Relaxed structures from a DFT study of the aqueous cleavage of the In-N bond of InF2(H2O)-NHIn(OH)2(H2O) (a cluster model of InN) by H2O2 (keeping its O-O bond); 3 further explicit waters

They can include metastable forms and fragments. Learned potentials proposed many of the starting structures.

The reactants' complex (2 F, 15 H, 2 In, 1 N and 9 O atoms, singlet), relaxed in B3LYP-D4 in a continuum of water:
29
pbc="F F F"
O 0.448 -3.478 1.558
In 0.229 -1.599 0.767
O -1.573 -0.585 1.095
O 0.888 -0.649 2.77
N 1.771 -0.505 -0.277
In 1.101 1.155 -1.502
O -0.913 1.958 -1.12
F 0.129 -0.243 -2.79
F 1.637 2.494 0.082
O 0.28 1.928 2.182
O -1.061 1.913 1.646
O -2.826 0.129 -1.147
O -0.439 -2.278 -1.328
O 2.064 2.112 -3.04
H 0.349 -4.138 0.855
H -2.082 -1.02 1.796
H 0.733 0.327 2.661
H 1.832 -0.752 2.972
H 2.454 -0.158 0.402
H -2.433 -0.253 -0.311
H -0.986 2.163 -0.155
H 2.571 2.859 -2.686
H -1.253 0.923 1.506
H 0.842 2.168 1.381
H -2.721 -0.562 -1.818
H -0.295 -1.523 -1.976
H 2.277 -1.164 -0.877
H -1.382 -2.502 -1.374
H -1.642 1.283 -1.273

The products' complex (2 F, 15 H, 2 In, 1 N and 9 O atoms, singlet), relaxed in B3LYP-D4 in a continuum of water:
29
pbc="F F F"
O -1.832 -0.551 1.033
In -0.48 -1.794 0.056
O -0.761 -3.831 0.05
O 0.854 -1.692 1.865
N 1.261 -1.099 -1.109
In 1.032 2.12 0.92
O 1.894 0.617 2.068
F 1.06 3.955 1.822
F 2.731 2.499 -0.29
O 0.031 1.964 -0.957
O 0.975 1.68 -2.034
O -2.171 0.993 -2.054
O -1.767 -1.588 -1.811
O -0.992 1.723 1.745
H -2.623 -0.416 0.487
H -1.02 1.76 2.714
H 1.282 -0.757 1.973
H 0.385 -1.878 2.694
H 2.104 -1.065 -0.529
H -2.938 1.259 -1.526
H 2.847 0.564 1.9
H -1.346 0.785 1.468
H 1.817 2.044 -1.662
H -0.235 -4.233 0.758
H -1.377 1.381 -1.584
H -1.951 -0.608 -1.971
H 1.133 -0.156 -1.518
H -1.366 -1.932 -2.625
H 1.452 -1.744 -1.882

An intermediate (2 F, 15 H, 2 In, 1 N and 9 O atoms, singlet), relaxed in B3LYP-D4 in a continuum of water:
29
pbc="F F F"
O -3.198 1.984 1.589
In -1.43 1.107 1.023
O -1.311 -1.058 1.551
O -0.045 1.567 2.586
N 0.071 1.508 -0.471
In 1.806 0.148 -0.47
O 1.474 -0.295 -2.724
F 3.219 1.576 -0.981
F 3.294 -1.345 -0.435
O 0.502 -1.615 -0.123
O 1.234 -2.858 0.046
O -1.024 -1.318 -2.223
O -2.674 0.248 -0.759
O 2.08 0.435 1.751
H -3.068 2.438 2.435
H -0.552 -1.41 0.95
H 2.855 0.974 1.974
H -0.355 1.251 3.448
H 0.436 2.453 -0.32
H -0.487 -1.624 -1.431
H 0.544 -0.622 -2.815
H 1.255 0.903 2.171
H 2.163 -2.547 -0.104
H -1.004 -1.172 2.466
H -1.381 -2.116 -2.642
H -2.148 -0.365 -1.342
H -0.346 1.516 -1.406
H -3.446 -0.261 -0.464
H 1.537 0.498 -3.28

An intermediate (2 F, 15 H, 2 In, 1 N and 9 O atoms, singlet), relaxed in B3LYP-D4 in a continuum of water:
29
pbc="F F F"
O -3.666 1.186 -0.721
In -1.812 0.608 -0.057
O -1.58 -0.427 1.755
O -2.035 -1.39 -1.157
N 0.086 0.775 -1.063
In 1.608 -0.698 -0.461
O 2.75 -0.166 -2.405
F 2.506 0.801 0.726
F 3.257 -1.909 -0.157
O 0.69 -1.451 1.572
O 0.365 -2.855 1.448
O 0.993 2.447 2.074
O -1.465 2.563 1.115
O 0.361 -2.336 -1.098
H -3.901 2.032 -0.31
H -1.656 0.174 2.511
H -1.13 -1.858 -1.193
H -2.649 -2.006 -0.727
H 0.463 1.717 -0.928
H 1.566 1.806 1.571
H 2.191 -0.049 -3.191
H 0.755 -2.909 -1.772
H 0.29 -2.93 0.446
H -0.257 -1.001 1.707
H 0.988 2.123 2.988
H -0.53 2.556 1.487
H -0.068 0.676 -2.071
H -1.53 3.357 0.561
H 3.41 -0.837 -2.651

The products' complex (2 F, 15 H, 2 In, 1 N and 9 O atoms, singlet), relaxed in B3LYP-D4 in a continuum of water:
29
pbc="F F F"
O 0.071 -0.062 -2.048
In -1.72 0.645 -1.209
O -1.479 1.511 0.695
O -3.599 0.405 -2.042
N -1.43 2.609 -2.348
In 1.92 -0.559 1.197
O 0.28 0.525 2.207
F 3.368 0.567 2.125
F 3.266 -1.727 0.071
O 0.493 -2.03 0.499
O 0.913 -2.56 -0.796
O 1.818 0.877 -0.49
O -1.902 -1.347 -0.092
O 2.03 -1.87 3.079
H 0.226 -0.999 -1.816
H 2.885 -1.835 3.541
H -0.186 -0.017 2.863
H -3.976 -0.438 -1.751
H -2.148 3.301 -2.118
H 1.52 1.754 -0.2
H -0.45 0.929 1.574
H 1.864 -2.812 2.902
H 1.895 -2.476 -0.729
H -1.369 2.472 0.65
H 1.107 0.539 -1.181
H -2.44 -1.276 0.712
H -1.472 2.458 -3.36
H -0.963 -1.624 0.209
H -0.522 3.037 -2.145

The reactants' complex (2 F, 15 H, 2 In, 1 N and 9 O atoms, singlet), relaxed in B3LYP-D4 in a continuum of water:
29
pbc="F F F"
O -3.534 1.576 0.215
In -1.735 0.597 0.161
O -1.644 -1.503 0.202
O -1.553 0.616 -2.122
N 0.299 1.274 0.271
In 1.769 -0.051 -0.715
O 3.31 1.687 -0.441
F 2.238 -0.792 1.233
F 3.43 -1.018 -1.494
O -0.343 -2.42 2.319
O 0.251 -1.201 2.81
O 0.961 0.617 -2.578
O -1.729 0.596 2.486
O 0.598 -1.986 -0.986
H -3.852 1.71 -0.691
H -0.904 -2.102 1.546
H -2.457 -1.933 -0.101
H -0.551 0.621 -2.391
H 0.566 1.422 1.247
H 1.221 0.032 -3.304
H 2.961 2.565 -0.667
H 1.019 -2.728 -0.523
H 1.035 -1.048 2.194
H -0.322 -1.886 -0.567
H -1.952 1.403 -2.526
H -2.542 0.228 2.868
H 0.363 2.192 -0.18
H -1 -0.036 2.733
H 4.097 1.57 -1

A reactant or product on its own (2 F, 3 H, 1 In and 3 O atoms, singlet), relaxed in B3LYP-D4 in a continuum of water:
9
pbc="F F F"
O 0.652 -0.115 2.138
O 0.351 1.114 1.419
In -0.623 0.6 -0.322
O 0.692 -0.708 -1.497
F -0.961 2.092 -1.625
F -2.229 -0.606 -0.206
H -0.066 -0.155 2.796
H 1.644 -0.562 -1.348
H 0.54 -1.66 -1.356
